## BiMn2O6 (P-31m)
r2SCAN meta-GGA results
E_form: -1.7 eV atom⁻¹

## PbS2Sn (Pmc21)
r²SCAN+rVV10 results
magnetic moment: 0.0 μ_B/atom

## (0 0 1) Pt5Si2 surface (I4/mmm)
r2SCAN meta-GGA results
surface energy σ: 1.5 J m-2

## crystalline PtIn2 (C1) at In-richness level 0.15
PBE (five facets) results
exposure percentage of the dominant crystal planes: 56.3 %